According to ωB97M-V/SMD//B3LYP-D4 with no outer waters, [Ru(NH3)(H2O)5]²⁺ + NH3 ⇌ [Ru(NH3)2(H2O)4]²⁺ + H2O in water (remark: this method missed its lab check; the method's mean absolute error on like measurements is 8.1 log units) has a log10 of the binding constant at 25 °C of 8.6 and a standard Gibbs energy of reaction at 25 °C of -49.0 kJ/mol.
According to LC-ωPBE-D3(BJ)/SMD//B3LYP-D4 with no outer waters, the formation of [IrCl2(H2O)4]⁺ from [IrCl(H2O)5]²⁺ and Cl⁻ in water with loss of H2O (remark: the same calculation in ωB97M-V/SMD missed its lab check; the method's mean absolute error on like measurements is 8.8 log units; a structure keeps a stray imaginary mode) has a log10 of the binding constant at 25 °C of 12.2.
At the r2SCAN-D4/SMD//B3LYP-D4 with no outer waters level, the solution-phase equilibrium C5H7O2⁻ + [Co(H2O)6]²⁺ ⇌ [Co(C5H7O2)(H2O)4]⁺ + 2 H2O (solvent: water) (ligand, in any protonation state: acetylacetonate) (remark: the same calculation in ωB97M-V/SMD missed its lab check; the method's mean absolute error on like measurements is 8.8 log units) shows a log10 of the binding constant at 25 °C of 15.3.
According to LC-ωPBE-D3(BJ)/SMD//B3LYP-D4 with no outer waters, [Mg(H2O)6]²⁺ + C2H3O2⁻ = [Mg(C2H3O2)(H2O)5]⁺ + H2O (aqueous) (ligand, in any protonation state: acetate) (remark: the same calculation in ωB97M-V/SMD missed its lab check; the method's mean absolute error on like measurements is 8.8 log units) has a log10 of the binding constant at 25 °C of 6.2.
At the LC-ωPBE-D3(BJ)/SMD//B3LYP-D4 with no outer waters level, the aqueous-phase ligand exchange between [CdCl2(H2O)4] and Cl⁻ yielding [CdCl3(H2O)3]⁻ + H2O (remark: the same calculation in ωB97M-V/SMD missed its lab check; the method's mean absolute error on like measurements is 8.8 log units) shows a log10 of the binding constant at 25 °C of 6.2.
At the ωB97M-V/SMD//B3LYP-D4 with 12 explicit outer waters level, the complexation reaction [In(H2O)6]³⁺ + C2H7NO = [In(C2H7NO)(H2O)4]³⁺ + 2 H2O in water (ligand, in any protonation state: ethanolamine) (remark: this method missed its lab check; the method's mean absolute error on like measurements is 1.8 log units; a structure keeps a stray imaginary mode) shows a log10 of the binding constant at 25 °C of 5.4 and a standard Gibbs energy of reaction at 25 °C of -30.6 kJ/mol.
According to PBE0-D3(BJ)/SMD//B3LYP-D4 with 12 explicit outer waters, the aqueous complexation reaction [In(C2H3N3)(H2O)5]3+ + C2H3N3 = [In(C2H3N3)2(H2O)4]3+ + H2O (ligand, in any protonation state: 1,2,4-triazole) (remark: the same calculation in ωB97M-V/SMD missed its lab check; the method's mean absolute error on like measurements is 2.2 log units; a structure keeps a stray imaginary mode) has a log10 of the binding constant at 25 °C of 0.9.
At the ωB97M-V/SMD//B3LYP-D4 with no outer waters level, the solution-phase equilibrium C2H3O2⁻ + [Ca(H2O)9]²⁺ ⇌ [Ca(C2H3O2)(H2O)6]⁺ + 3 H2O (solvent: water) (ligand, in any protonation state: acetate) (remark: this method missed its lab check; the method's mean absolute error on like measurements is 8.1 log units) shows a log10 of the binding constant at 25 °C of 8.7 and a standard Gibbs energy of reaction at 25 °C of -49.6 kJ/mol.
According to ωB97M-V/SMD//B3LYP-D4 with no outer waters, the aqueous equilibrium [NbF6]⁻ + F⁻ ⇌ [NbF7]²⁻ (remark: this method missed its lab check; the method's mean absolute error on like measurements is 8.1 log units) has a log10 of the binding constant at 25 °C of 7.7 and a standard Gibbs energy of reaction at 25 °C of -43.9 kJ/mol.
At the ωB97M-V/SMD//B3LYP-D4 with no outer waters level, the aqueous equilibrium [Fe(H2O)6]²⁺ + Cl⁻ ⇌ [FeCl(H2O)5]⁺ + H2O (remark: this method missed its lab check; the method's mean absolute error on like measurements is 8.1 log units) shows a log10 of the binding constant at 25 °C of 7.8 and a standard Gibbs energy of reaction at 25 °C of -44.4 kJ/mol.
According to ωB97M-V/C-PCM//B3LYP-D4 with no outer waters, [Mn(H2O)6]²⁺ + C3H3N2⁻ = [Mn(C3H4N2)(OH)(H2O)4]⁺ + H2O (aqueous) (ligand, in any protonation state: pyrazole) (remark: the same calculation in ωB97M-V/SMD missed its lab check) has a log10 of the binding constant at 25 °C of 13.9.
According to LC-ωPBE-D3(BJ)/SMD//B3LYP-D4 with no outer waters, the aqueous equilibrium [TiCl5(H2O)]⁻ + Cl⁻ ⇌ [TiCl6]²⁻ + H2O (remark: the same calculation in ωB97M-V/SMD missed its lab check; the method's mean absolute error on like measurements is 8.8 log units) has a log10 of the binding constant at 25 °C of 2.3.
At the PBE0-D3(BJ)/SMD//B3LYP-D4 with no outer waters level, [Ru(H2O)6]^3+ + CO3^2- = [Ru(HCO3)(OH)(H2O)4]^+ + H2O (aqueous) (ligand, in any protonation state: carbonate) (remark: the same calculation in ωB97M-V/SMD missed its lab check; the method's mean absolute error on like measurements is 8.8 log units) shows a log10 of the binding constant at 25 °C of 35.8.
According to r2SCAN-D4/SMD//B3LYP-D4 with 12 explicit outer waters, the aqueous equilibrium [PdCl3(H2O)]⁻ + Cl⁻ ⇌ [PdCl4]²⁻ + H2O (remark: the same calculation in ωB97M-V/SMD missed its lab check; the method's mean absolute error on like measurements is 1.9 log units) has a log10 of the binding constant at 25 °C of -2.9.
According to r2SCAN-D4/SMD//B3LYP-D4 with 12 explicit outer waters, the aqueous equilibrium [Mn(H2O)6]²⁺ + C2H2N3⁻ ⇌ [Mn(C2H2N3)(H2O)5]⁺ + H2O (ligand, in any protonation state: 1,2,4-triazole) (remark: the same calculation in ωB97M-V/SMD missed its lab check; the method's mean absolute error on like measurements is 1.9 log units) has a log10 of the binding constant at 25 °C of 3.8.
According to PBE0-D3(BJ)/SMD//B3LYP-D4 with no outer waters, [Ru(H2O)6]³⁺ + C2H2N3⁻ ⇌ [Ru(C2H3N3)(OH)(H2O)4]²⁺ + H2O in water (ligand, in any protonation state: 1,2,3-triazole) (remark: the same calculation in ωB97M-V/SMD missed its lab check; the method's mean absolute error on like measurements is 8.8 log units) has a log10 of the binding constant at 25 °C of 30.6.
According to r2SCAN-D4/SMD//B3LYP-D4 with no outer waters, the aqueous-phase ligand exchange [Ce(HO2)2(H2O)5]⁺ + HO2⁻ → [Ce(HO2)3(H2O)3] + 2 H2O (ligand, in any protonation state: peroxide) (remark: the same calculation in ωB97M-V/SMD missed its lab check; the method's mean absolute error on like measurements is 8.8 log units; Ce's f orbital was held fixed, which can move it by several kJ/mol) has a log10 of the binding constant at 25 °C of 11.7.
According to r2SCAN-D4/SMD//B3LYP-D4 with 12 explicit outer waters, [Mn(H2O)6]²⁺ + H3SiO4⁻ = [Mn(H3SiO4)(H2O)5]⁺ + H2O (aqueous) (ligand, in any protonation state: silicate) (remark: the same calculation in ωB97M-V/SMD missed its lab check; the method's mean absolute error on like measurements is 1.9 log units) has a log10 of the binding constant at 25 °C of 1.6.
At the ωB97M-V/SMD//B3LYP-D4 with no outer waters level, C6H5O3⁻ binding to [Ga(H2O)6]³⁺ in water to give [Ga(C6H5O3)(H2O)4]²⁺ with release of 2 H2O (ligand, in any protonation state: maltolate) (remark: this method missed its lab check; the method's mean absolute error on like measurements is 8.1 log units) shows a log10 of the binding constant at 25 °C of 26.9 and a standard Gibbs energy of reaction at 25 °C of -153.8 kJ/mol.
According to r2SCAN-D4/SMD//B3LYP-D4 with 12 explicit outer waters, the aqueous equilibrium [Fe(H2O)6]³⁺ + C4H5NO4²⁻ ⇌ [Fe(C4H5NO4)(H2O)3]⁺ + 3 H2O (ligand, in any protonation state: iminodiacetate) (remark: the same calculation in ωB97M-V/SMD missed its lab check; the method's mean absolute error on like measurements is 1.9 log units; a structure keeps a stray imaginary mode) has a log10 of the binding constant at 25 °C of 19.0.
At the PBE0-D3(BJ)/SMD//B3LYP-D4 with 12 explicit outer waters level, the aqueous complexation of [Co(H2O)6]³⁺ with the dianion C2O4²⁻ yielding [Co(C2O4)(H2O)4]⁺ plus 2 H2O (ligand, in any protonation state: oxalate) (remark: the same calculation in ωB97M-V/SMD missed its lab check; the method's mean absolute error on like measurements is 2.2 log units) shows a log10 of the binding constant at 25 °C of 14.6.
At the r2SCAN-D4/SMD//B3LYP-D4 with no outer waters level, [La(H2O)9]³⁺ + C2H4NO2⁻ ⇌ [La(C2H4NO2)(H2O)8]²⁺ + H2O in water (ligand, in any protonation state: glycinate) (remark: the same calculation in ωB97M-V/SMD missed its lab check; the method's mean absolute error on like measurements is 8.8 log units) shows a log10 of the binding constant at 25 °C of 6.5.
At the r2SCAN-D4/SMD//B3LYP-D4 with 12 explicit outer waters level, the aqueous equilibrium [Ga(H2O)6]³⁺ + C2H3N4⁻ ⇌ [Ga(C2H4N4)(OH)(H2O)4]²⁺ + H2O (ligand, in any protonation state: 3-amino-1,2,4-triazole) (remark: the same calculation in ωB97M-V/SMD missed its lab check; the method's mean absolute error on like measurements is 1.9 log units) shows a log10 of the binding constant at 25 °C of 11.5.
At the LC-ωPBE-D3(BJ)/SMD//B3LYP-D4 with no outer waters level, the solution equilibrium I^- + [Fe(H2O)6]^3+ <=> [FeI(H2O)5]^2+ + H2O with water as the solvent (remark: the same calculation in ωB97M-V/SMD missed its lab check; the method's mean absolute error on like measurements is 8.8 log units) shows a log10 of the binding constant at 25 °C of 8.0.
At the r2SCAN-D4/SMD//B3LYP-D4 with 12 explicit outer waters level, the aqueous-phase ligand substitution [Co(H2O)6]²⁺ + C6H4O2²⁻ → [Co(C6H4O2)(H2O)4] + 2 H2O (ligand, in any protonation state: catecholate) (remark: the same calculation in ωB97M-V/SMD missed its lab check; the method's mean absolute error on like measurements is 1.9 log units) shows a log10 of the binding constant at 25 °C of 15.6.
According to PBE0-D3(BJ)/SMD//B3LYP-D4 with no outer waters, [Ru(H2O)6]³⁺ + H2PO4⁻ ⇌ [Ru(H2PO4)(H2O)5]²⁺ + H2O in water (ligand, in any protonation state: phosphate) (remark: the same calculation in ωB97M-V/SMD missed its lab check; the method's mean absolute error on like measurements is 8.8 log units) has a log10 of the binding constant at 25 °C of 12.3.
According to r2SCAN-D4/SMD//B3LYP-D4 with no outer waters, the aqueous-phase ligand exchange between [AuCl3(H2O)] and Cl⁻ yielding [AuCl4]⁻ + H2O (remark: the same calculation in ωB97M-V/SMD missed its lab check; the method's mean absolute error on like measurements is 8.8 log units) has a log10 of the binding constant at 25 °C of 17.0.
At the ωB97M-V/C-PCM//B3LYP-D4 with no outer waters level, the aqueous-phase ligand exchange between [AuI(H2O)] and I⁻ yielding [AuI2]⁻ + H2O (remark: the same calculation in ωB97M-V/SMD missed its lab check) shows a log10 of the binding constant at 25 °C of 13.0.
At the r2SCAN-D4/SMD//B3LYP-D4 with 12 explicit outer waters level, [Ga(H2O)6]³⁺ + NCS⁻ ⇌ [Ga(NCS)(H2O)5]²⁺ + H2O in water (ligand, in any protonation state: thiocyanate) (remark: the same calculation in ωB97M-V/SMD missed its lab check; the method's mean absolute error on like measurements is 1.9 log units) shows a log10 of the binding constant at 25 °C of -2.6.
At the r2SCAN-D4/SMD//B3LYP-D4 with 12 explicit outer waters level, the aqueous complexation equilibrium Cu(H2O)4⁺ + C2H4N4 = Cu(C2H4N4)(H2O)2⁺ + 2 H2O (ligand, in any protonation state: 3-amino-1,2,4-triazole) (remark: the same calculation in ωB97M-V/SMD missed its lab check; the method's mean absolute error on like measurements is 1.9 log units; a structure keeps a stray imaginary mode) shows a log10 of the binding constant at 25 °C of 6.9.
According to PBE0-D3(BJ)/SMD//B3LYP-D4 with 12 explicit outer waters, the binding of Cl⁻ to [BiCl4(H2O)2]⁻ in water to give [BiCl5(H2O)]²⁻ and H2O (remark: the same calculation in ωB97M-V/SMD missed its lab check; the method's mean absolute error on like measurements is 2.2 log units; a species may have a lower form) has a log10 of the binding constant at 25 °C of -1.5.
According to PBE0-D3(BJ)/SMD//B3LYP-D4 with 12 explicit outer waters, the solution-phase equilibrium C5H7O2⁻ + [Zn(H2O)6]²⁺ ⇌ [Zn(C5H7O2)(H2O)4]⁺ + 2 H2O (solvent: water) (ligand, in any protonation state: acetylacetonate) (remark: the same calculation in ωB97M-V/SMD missed its lab check; the method's mean absolute error on like measurements is 2.2 log units) has a log10 of the binding constant at 25 °C of 9.7.